Calculated properties

| Crystal | Symmetry | Case | Theory | Remark | Result |
|---|---|---|---|---|---|
| monoclinic HfO2 | P21/c | Mg on Hf's site next to S on O's site, charge -1, spin 1/2, on the O site with 3 Hf at a mean 2.08 Å, about C1 symmetry, nucleus: O with 4 Hf at 2.14 to 2.23 Å, 2.9 Å from the atom with the most spin | PBEsol on HSE06 geometries | this charge is never the stable one | isotropic ¹⁷O hyperfine coupling a -7.94 MHz; axial ¹⁷O hyperfine coupling b (A∥ = a + 2b) -5.60 MHz; quadrupole coupling eQVzz/h of ¹⁷O -0.57 MHz; net spin on the atom (in its Voronoi cell) 0.039 electrons |
| amorphous SiO2 with 4.1 OH/nm² | - | band of the antisymmetric deformation of CH3 bonded to N (3 modes per cell) at the reacting site before the step O-H* + (O)2Hf(C5H5)(NMe2)* → (O)3Hf(C5H5)* + HNMe2 (earlier: HfCp(NMe2)3 binds at O-H and loses NMe2 as HNMe2, then the grafted group loses NMe2 as HNMe2 to another O-H), 1.5 nm² cell | r²SCAN+rVV10 | such values missed their lab check in r2SCAN+rVV10; one small patch, and a learned potential made the glass | harmonic wavenumber of the band's lowest mode 1473 cm-1; harmonic wavenumber of the band's highest mode 1501 cm-1; harmonic wavenumber (as seen by a field normal to the surface) 1473 cm-1; harmonic wavenumber (as seen by a field parallel to the surface) 1492 cm-1 |
| amorphous indium-gallium oxide (1:1 In:Ga) | - | O atom (bonded to 1 In and 2 Ga; 3.61 Å from the defect) at interstitial H (charge +1; as a hydroxyl; nearest metals Ga at 2.4 Å, Ga at 2.5 Å, Ga at 2.5 Å, Ga at 2.6 Å and In at 3.2 Å) | HSE06 on r²SCAN geometries | such values missed their lab check; a learned potential made the glass; the sign means little, as η is near 1 | quadrupole coupling C_Q of ¹⁷O 5.40 MHz |
| beta-trisilicon tetranitride | P63/m, #176 | Hf–O defect pair (Hf_Si–O_i), net spin 0 μB at charge 0 and 1 μB at charge -1 | HISS + one-dimensional multiphonon theory with HSE06 coupling | a lower electronic state was found; one charge is never the lowest (negative U); the carrier changes its orbital on the way; one vibration describes it poorly; from an extrapolated curve; other routes probably dominate; such values missed their lab check badly, and real capture can be far faster | direct multiphonon capture cross-section at 300 K (electron capture at charge 0) 3.5e-18 cm² |
| the aqueous oxidation of the Si-Ge bond of SiH2(GeH3)-GeH3 (a cluster model of SiGe) by HOCl | - | 3 further explicit waters, etchant at 1 mol/L, one-step oxidation | LC-ωPBE-D3(BJ)/SMD//B3LYP-D4 | this method missed its lab check; only the oxidant's O transfer was searched, and its Cl transfer may be much faster; ωB97M-V's barriers for Ge and SiGe are far above those from measured etch rates | Gibbs energy barrier at 25 °C (largest rise from the reactants or any minimum reached first) 122.9 kJ/mol; log10 of the Eyring rate per bond in s⁻¹ (25 °C, 1 mol/L of etchant) -8.7 |
| AlClF(a) → AlF(a) + Cl(a) on the Al-terminated (100) face of NiAl | - | - | r²SCAN+rVV10//rev-vdW-DF2 | this method puts whole depositions too far uphill | reaction energy (each species adsorbed separately) -0.41 eV |
| gaseous benzotriazole | - | - | G0W0@ωB97X-D3(BJ)//ωB97X-D3(BJ) | - | binding energy of occupied level 7 (counted from the highest, with levels of like energy grouped) 13.2 eV; binding energy of occupied level 8 (counted from the highest, with levels of like energy grouped) 13.5 eV; binding energy of occupied level 9 (counted from the highest, with levels of like energy grouped) 15.4 eV; binding energy of occupied level 10 (counted from the highest, with levels of like energy grouped) 15.7 eV; binding energy of occupied level 11 (counted from the highest, with levels of like energy grouped) 15.9 eV; binding energy of occupied level 12 (counted from the highest, with levels of like energy grouped) 17.5 eV |
| wurtzite aluminium nitride | P63mc, #186 | Zn–H defect pair (Zn_Al–H_i), charge +1, spin 1/2, about Cs symmetry, nucleus: N with 3 Al at 1.90 to 1.94 Å and 1 Zn at 2.04 Å, with the most spin | r²SCAN on HSE06 geometries | - | quadrupole coupling eQVzz/h of ¹⁴N 3.96 MHz; net spin on the atom (in its Voronoi cell) 0.395 electrons |
| amorphous indium-gallium oxide (3:1 In:Ga) | - | In atom (bonded to 5 O at 2.12 to 2.27 Å), defect-free, quenched sample 6 | r²SCAN with semicore states | such values missed their lab check, which had only other elements; a learned potential made the glass | quadrupole coupling C_Q of ¹¹⁵In -130 MHz |
| interstitial F at the (10-12) twin boundary in WC-type TaN | - | one solute atom per 0.69 nm² | r2SCAN | not checked against measurements | Rice-Wang change in the work of separation per solute atom (negative if embrittling) (solute left where the cleavage finds it) -2.25 eV; change in the work of separation per area (solute left where the cleavage finds it) -0.52 J/m²; free-surface segregation energy from an interstitial site in bulk TaN (negative if bound) (solute left where the cleavage finds it) -5.64 eV |
| the reaction MoO2(acac)2(g) + 3 HCOOH(g) → Mo(s) + 2 CH2CCHC(CH2)OH(g) + 3 CO2(g) + 4 H2O(g) | - | acac: acetylacetonate | ωB97M-V with measured sublimation enthalpies | this method missed its lab check | reaction enthalpy at 298 K 3.32 eV |
| an O vacancy near the interface of SiO2 on Si0.5Ge0.5(001) strained to Si | - | 5.7 Å into the amorphous SiO2 from interface 1, total charge 0, reaction: Si-Si + HF → Si-F + H-Si | RPBE | one path at one site in one model; not checked against measurements | reverse barrier 3.04 eV |
| bare Cu(100) | - | surface Cu atom (bonded to H and 8 Cu; level with the adsorbate-free surface's top heavy atom; one of 3 alike) beside reacted HCl (split into Cl (on Cu) and H (on Cu)), coverage 0.99 per nm² | r²SCAN ΔSCF on r²SCAN+rVV10 geometries | other products may be lower | core-level Cu 2p3/2 binding energy (from the Fermi level, calibrated to one measured line) 932.60 eV; core-level Cu 2p3/2 binding-energy shift (relative to the substrate's own line) -0.21 eV; initial-state part of the Cu 2p3/2 shift (relative to the substrate's own line) -0.44 eV; final-state (screening) part of the Cu 2p3/2 shift (relative to the substrate's own line) 0.23 eV |
| a-In–Ga–Zn–O with cation ratio In:Ga:Zn = 1:3:6 | - | O atom (neighbours Ga at 1.83 Å (which has 4 O), Zn at 1.89 Å (4 O), In at 2.08 Å (3 O); 3.51 Å from the defect) at an O vacancy holding one H (charge 0; as H on metal; the missing O was bonded to 4 Zn; nearest metals Zn at 1.8 Å, Zn at 2.2 Å, Zn at 2.8 Å, Zn at 2.9 Å and In at 3.4 Å) | LAK on r²SCAN geometries | not checked against measurements; a learned potential made the glass; it may ionize in a larger cell; this form is never the stable one in HSE06 | isotropic ¹⁷O hyperfine coupling -98.0 MHz; principal ¹⁷O hyperfine value (smallest in size) -86.0 MHz; principal ¹⁷O hyperfine value (middle in size) -87.0 MHz; principal ¹⁷O hyperfine value (largest in size) -121 MHz |
| Nb single atom on defective free-standing 1H-MoSe2 monolayer with a seven-atom vacancy (1 Mo + its 6 Se neighbours) | - | at the transition state for passing through | r²SCAN+rVV10 | - | distance from the sheet's mid-plane 0.00 Å; Bader charge of Nb 0.92 e; Hirshfeld moment of Nb 0.05 μB; net spin moment 1 μB; shortest Nb-Se distance 2.50 Å; shortest Nb-Mo distance 2.85 Å |
| Ir(C2H4)2Cp adsorbed on Ir(111) precovered with 5.6 CO per nm² | - | 1.61 nm² cell | rev-vdW-DF2 | - | net Bader charge on the adsorbate 0.45 e; work function change on adsorption -1.15 eV; highest harmonic wavenumber of the adsorbate 3161 cm-1 |